[PBEsol on HSE06 geometries] diamond-cubic Ge (Fd-3m), vacancy of Ge next to interstitial H, at the measured lattice, charge 0, spin 1/2, about Cs symmetry, nucleus: Ge with 3 Ge at 2.46 to 2.55 Å and 1 H at 2.72 Å, 3.57 Å from the atom with the most spin, mean of 2 alike (remark: probably depends on the cell's size; sensitive to the k-mesh): Voronoi spin population of the atom = 0.039 electrons
[r2SCAN meta-GGA] O vacancy near the interface of HfO2/SiO2 on Si(001) (model 2), 3.1 Å into the amorphous HfO2 from interface 3, the second interface of SiO2 with HfO2, at a site bonded to 3 Hf, Fermi level at the VBM of Si, against O2 molecules (remark: one site in one model; not converged with the cell's size; not checked against measurements): ΔEf, charge state +1 = 5.28 eV
[PBEsol ΔSCF on r2SCAN+rVV10 geometries] diamond(111)-H, every outermost C atom singly capped by H, surface C atom (bonded to 3 C, and to Hf of the adsorbate; 0.1 Å above the adsorbate-free surface's top heavy atom) beside the adsorbed product of the step C-H* + HfCl4 → C-HfCl3* + HCl, θ = 1.14 nm⁻² (remark: its lab check passed, but had no case like this; the product may have lower forms): C 1s BE (vs. E_vac of the adsorbate-free surface, one-point calibration to experiment) = 287.61 eV, XPS chemical shift of C 1s from the substrate component = -0.77 eV
[RPBE ΔSCF on r2SCAN+rVV10 geometries] bare Mo(110), surface Mo atom (bonded to 10 Mo, and to O of the adsorbate; 0.1 Å above the adsorbate-free surface's top heavy atom; one of 2 alike) beside intact adsorbed SO2, coverage 0.89 per nm² (remark: at best metastable, as a reacted form is lower): Mo 3d5/2 BE (vs. EF, one-point calibration to experiment) = 227.86 eV, XPS chemical shift of Mo 3d5/2 from the substrate component = -0.03 eV
[ωB97M-V//r2SCAN+rVV10 with a CCSD(T) cluster correction] α-quartz SiO2(0001) with 9.7 geminal silanols per nm², etch step (*O)2Si(OH)2 + HCl(g) + H2O(g) → (*O)2SiCl(OH) + H2O(g) + H2O(g) (HCl replacing OH, with H2O as the proton's relay), 1.44 nm² cell (remark: not checked against measurements; a proton is already shared or passed in the adsorbed state): initial-state coadsorption energy E_coads for both molecules (negative values indicate binding) = -0.59 eV
[r2SCAN meta-GGA] amorphous oxide with a metal composition of In:Ga:Zn = 5:1:3, O atom (bonded to 1 In and 2 Ga; 3.46 Å from the defect) at interstitial H (charge -1; as H on metal; nearest metals Zn at 1.7 Å, In at 1.9 Å, In at 2.7 Å, In at 3.3 Å and Ga at 3.3 Å) (remark: such values missed their lab check; a learned potential made the glass; usually not the lowest form at this charge): NQCC C_Q for ¹⁷O = 5.41 MHz, EFG asymmetry parameter η = 0.55
[rev-vdW-DF2//r2SCAN+rVV10] F-terminated m-HfO₂(-111) (18.3 F nm⁻²), reaction Hf* + 4 F* + 3 SiH4(g) → Hf vacancy + HfH3F(g) + 3 SiH3F(g) at a top Hf atom (originally bonded to 6 F; already out on the surface, 6.3 Å from its lattice site), rebuilt surface, 1.31 nm² simulation cell (remark: r2SCAN+rVV10 missed its lab check on which materials etch; the surface has many rebuilt forms, and lower ones may exist; the surface is metastable, as it has a lower form): overall reaction energy, normalized per atom removed = 5.54 eV
[TASK] near-interface Ga dangling bond (three N neighbours) with an extra H, Si₃N₄ on polar-face GaN, 0.6 Å deep in GaN, interface 1, Ga-face (0001) GaN/Si₃N₄ (remark: one site in one model; one charge is only metastable; a lower structure may be missing; the passivant doesn't stay bonded at the defect; a form with H as a separate proton is probably lower; the defect moves or rebonds away from this site; the same calculation in HSE06 missed its lab check): thermodynamic charge-state transition energy (0/-1) from the valence band top of GaN = 4.67 eV
[DD-PBE0 on HSE06 geometries] monoclinic ZrO2 (P21/c), vanadium (V, which isn't a vacancy) on Zr's site, charge -1, spin 1, about C1 symmetry, nucleus: O with 3 Zr at 2.13 to 2.21 Å and 1 V at 2.33 Å, 2.33 Å from the atom with the most spin: isotropic ¹⁷O hyperfine constant A_iso = 1.21 MHz, axial component of the ¹⁷O hyperfine tensor, (A∥ − A_iso)/2 = 0.81 MHz, quadrupolar coupling constant χ of oxygen-17 = -0.48 MHz, Voronoi spin population of the atom = 0.000 electrons
[HSE06 hybrid DFT] monoclinic HfO₂ (P2₁/c), S substitutional on O neighboring a Ti substitutional on Hf (SO–TiHf), minimum-energy configuration at every charge state (remark: the supercell may bias an open shell's anisotropy; not checked against measurements): lowest of the three principal elastic dipole components, charge -1, Fermi level pinned to the VBM (positive = lattice dilation) = -0.3 eV, intermediate principal value of the elastic dipole tensor (positive = expansive) for charge state -1, Fermi level at the VBM = 14.1 eV, largest eigenvalue of the defect force-dipole tensor at charge -1, with the Fermi level at the valence band edge (positive when the defect expands the lattice) = 18.0 eV
[r2SCAN+rVV10//rev-vdW-DF2] surface step CHNH* → CH* + NH* on Al-terminated ZrAl₃(110) with the D0₂₃ structure (remark: the same calculation in rev-vdW-DF2 missed its lab check): forward barrier Ea,fwd, referenced to the adsorbed reactant = 0.77 eV
[r2SCAN on r2SCAN+rVV10 geometries] fluorinated β-Ga₂O₃(010) with 2.9 terminal F and 8.7 μ-F per nm², Cl atom (in Cl3Hf; bonded to Hf, and to Ga of the surface) of reacted HfCl4 (split into Cl3Hf (on F and Ga) and Cl (on Ga)), θ = 0.73 nm⁻² (remark: the surface is metastable, as it has a lower form; other products may be lower): Bader charge on Cl in the ground state = -0.59 e, QTAIM charge of Cl in the presence of the core hole, including the hole's charge = 0.08 e, number of electrons gained by the adsorbate on core-hole formation from Bader analysis, which overestimates the charge transfer = 0.24